Computed values

- a 2-atom Mn cluster on a free monolayer of MoS2, with one top S in 16 missing, lowest flat-lying form: r2SCAN+rVV10 (remark: the flat form isn't level) r$_{min}$(Mn-Mn) within the cluster 2.62 Å, d$_{min}$(S_surf) 2.53 Å, net Bader charge of the cluster 1.05 e, Hirshfeld-partitioned net spin moment on the supported cluster 0.7 Bohr magnetons, E$_{adh}$ (vs. isolated cluster at its as-adsorbed geometry, positive if bound) 4.66 eV
- Mn cluster with 5 atoms on Ta(110), most stable flat-lying geometry: r2SCAN+rVV10 (remark: its magnetic state differs between methods) r$_{min}$(Mn-Mn) within the cluster 2.88 Å, d$_{min}$(Ta_surf) 2.61 Å, net Bader charge of the cluster -0.31 e, Hirshfeld-partitioned net spin moment on the supported cluster 20.7 Bohr magnetons, E$_{adh}$ (vs. isolated cluster at its as-adsorbed geometry, positive if bound) 13.87 eV
- a 4-atom Mn cluster on bare MgO(100), lowest heaped or upright form: r2SCAN+rVV10 r$_{min}$(Mn-Mn) within the cluster 2.55 Å, d$_{min}$(O_surf) 2.03 Å, net Bader charge of the cluster -0.05 e, Hirshfeld-partitioned net spin moment on the supported cluster 7.8 Bohr magnetons, E$_{adh}$ (vs. isolated cluster at its as-adsorbed geometry, positive if bound) 3.06 eV